compound	symmetry	functional	result
monoclinic CaSeO3	No. 4	r2SCAN meta-GGA	avg. Bader vol. (Ca) 12.1 Å3; avg. Bader vol. (Se) 19.3 Å3; avg. Bader vol. (O) 16.3 Å3
Na3BP2O8	C2/c	r2SCAN meta-GGA	avg. Bader vol. (Na) 8.7 Å3; avg. Bader vol. (B) 1.1 Å3; avg. Bader vol. (P) 2.9 Å3; avg. Bader vol. (O) 16.3 Å3
triclinic Pr2SiO4(CN2)	No. 2	r2SCAN meta-GGA	avg. Bader vol. (Pr) 17.1 Å3; avg. Bader vol. (Si) 2.8 Å3; avg. Bader vol. (C) 6.3 Å3; avg. Bader vol. (O) 15.0 Å3; avg. Bader vol. (N) 16.5 Å3
triclinic C20H14MnO10	No. 2	r2SCAN+rVV10	avg. Bader vol. (Mn) 9.9 Å3; avg. Bader vol. (H) 4.8 Å3; avg. Bader vol. (C) 9.1 Å3; avg. Bader vol. (O) 16.1 Å3
tetragonal RaAl2Se4	No. 97	r2SCAN+rVV10	avg. Bader vol. (Ra) 32.2 Å3; avg. Bader vol. (Al) 6.0 Å3; avg. Bader vol. (Se) 40.0 Å3
orthorhombic Mg5HfAu6	No. 71	r2SCAN meta-GGA	avg. Bader vol. (Mg) 5.8 Å3; avg. Bader vol. (Hf) 13.2 Å3; avg. Bader vol. (Au) 28.9 Å3
orthorhombic NaCrF6	No. 62	r2SCAN+U	avg. Bader vol. (Na) 8.3 Å3; avg. Bader vol. (Cr) 5.7 Å3; avg. Bader vol. (F) 15.0 Å3
trigonal Rh2Ir	No. 164	r2SCAN meta-GGA	avg. Bader vol. (Rh) 13.5 Å3; avg. Bader vol. (Ir) 14.6 Å3
cubic K6SrBr8	No. 225	r2SCAN+rVV10	avg. Bader vol. (K) 22.1 Å3; avg. Bader vol. (Sr) 19.3 Å3; avg. Bader vol. (Br) 46.6 Å3
tetragonal Hf5Fe4Ni	No. 123	r2SCAN meta-GGA	avg. Bader vol. (Hf) 14.0 Å3; avg. Bader vol. (Fe) 17.1 Å3; avg. Bader vol. (Ni) 17.2 Å3
monoclinic Rb2KCeCl6	No. 14	r2SCAN+U	avg. Bader vol. (Rb) 29.8 Å3; avg. Bader vol. (K) 21.3 Å3; avg. Bader vol. (Ce) 20.0 Å3; avg. Bader vol. (Cl) 38.6 Å3
monoclinic Ni8Si2P	No. 12	r2SCAN meta-GGA	avg. Bader vol. (Ni) 10.8 Å3; avg. Bader vol. (Si) 10.3 Å3; avg. Bader vol. (P) 12.0 Å3
cubic YZrRhCu	No. 216	r2SCAN meta-GGA	avg. Bader vol. (Y) 14.4 Å3; avg. Bader vol. (Zr) 15.7 Å3; avg. Bader vol. (Rh) 26.1 Å3; avg. Bader vol. (Cu) 19.3 Å3
trigonal Ni2RhIr2	No. 164	r2SCAN meta-GGA	avg. Bader vol. (Ni) 11.0 Å3; avg. Bader vol. (Rh) 13.1 Å3; avg. Bader vol. (Ir) 14.8 Å3
trigonal CsTlRhF6	No. 149	r2SCAN meta-GGA	avg. Bader vol. (Cs) 38.5 Å3; avg. Bader vol. (Tl) 29.1 Å3; avg. Bader vol. (Rh) 10.9 Å3; avg. Bader vol. (F) 16.5 Å3
CsCrP2SeS6	C2	r2SCAN+rVV10	avg. Bader vol. (Cs) 37.7 Å3; avg. Bader vol. (Cr) 9.9 Å3; avg. Bader vol. (P) 11.0 Å3; avg. Bader vol. (Se) 28.1 Å3; avg. Bader vol. (S) 30.2 Å3
monoclinic TlCr2Se4	No. 10	r2SCAN+rVV10	avg. Bader vol. (Tl) 31.1 Å3; avg. Bader vol. (Cr) 10.4 Å3; avg. Bader vol. (Se) 29.0 Å3
tetragonal Al2SiSe	No. 122	r2SCAN meta-GGA	avg. Bader vol. (Al) 8.5 Å3; avg. Bader vol. (Si) 40.0 Å3; avg. Bader vol. (Se) 36.7 Å3
monoclinic Y6Au2S	No. 14	r2SCAN meta-GGA	avg. Bader vol. (Y) 22.2 Å3; avg. Bader vol. (Au) 42.7 Å3; avg. Bader vol. (S) 26.5 Å3
monoclinic Cs2AcNp3O12	No. 12	r2SCAN+U	avg. Bader vol. (Cs) 36.3 Å3; avg. Bader vol. (Ac) 21.5 Å3; avg. Bader vol. (Np) 14.1 Å3; avg. Bader vol. (O) 15.6 Å3
hexagonal Ba3EuRu2O9	No. 194	r2SCAN meta-GGA	avg. Bader vol. (Ba) 23.4 Å3; avg. Bader vol. (Eu) 14.6 Å3; avg. Bader vol. (Ru) 9.9 Å3; avg. Bader vol. (O) 13.4 Å3
tetragonal Fe6GaSi	No. 123	r2SCAN meta-GGA	avg. Bader vol. (Fe) 11.3 Å3; avg. Bader vol. (Ga) 12.8 Å3; avg. Bader vol. (Si) 13.2 Å3
orthorhombic ordered YIn2.5Ga0.5	No. 55	r2SCAN meta-GGA	avg. Bader vol. (Y) 17.0 Å3; avg. Bader vol. (In) 26.4 Å3; avg. Bader vol. (Ga) 24.0 Å3
orthorhombic Y5Ag2In4	No. 55	r2SCAN meta-GGA	avg. Bader vol. (Y) 17.8 Å3; avg. Bader vol. (Ag) 27.4 Å3; avg. Bader vol. (In) 33.3 Å3
monoclinic Hg2InSe	No. 12	r2SCAN+rVV10	avg. Bader vol. (Hg) 30.2 Å3; avg. Bader vol. (In) 21.3 Å3; avg. Bader vol. (Se) 32.2 Å3
orthorhombic TaRuB	No. 51	r2SCAN meta-GGA	avg. Bader vol. (Ta) 12.0 Å3; avg. Bader vol. (Ru) 15.3 Å3; avg. Bader vol. (B) 9.0 Å3
LaNi2Ir	R3m	r2SCAN meta-GGA	avg. Bader vol. (La) 22.7 Å3; avg. Bader vol. (Ni) 15.2 Å3; avg. Bader vol. (Ir) 22.4 Å3
Na2Cu2UTe4	C2/m	r2SCAN+rVV10	avg. Bader vol. (Na) 10.5 Å3; avg. Bader vol. (Cu) 15.5 Å3; avg. Bader vol. (U) 22.1 Å3; avg. Bader vol. (Te) 42.0 Å3
monoclinic KTaCl6	No. 15	r2SCAN+rVV10	avg. Bader vol. (K) 22.5 Å3; avg. Bader vol. (Ta) 10.7 Å3; avg. Bader vol. (Cl) 29.1 Å3
orthorhombic Ca2MgIr2	No. 71	r2SCAN meta-GGA	avg. Bader vol. (Ca) 14.1 Å3; avg. Bader vol. (Mg) 7.8 Å3; avg. Bader vol. (Ir) 35.7 Å3
tetragonal ZrV4Ru5	No. 123	r2SCAN meta-GGA	avg. Bader vol. (Zr) 14.4 Å3; avg. Bader vol. (V) 9.2 Å3; avg. Bader vol. (Ru) 18.2 Å3
cubic Ni3FeSe4	No. 215	r2SCAN meta-GGA	avg. Bader vol. (Ni) 13.3 Å3; avg. Bader vol. (Fe) 11.0 Å3; avg. Bader vol. (Se) 26.1 Å3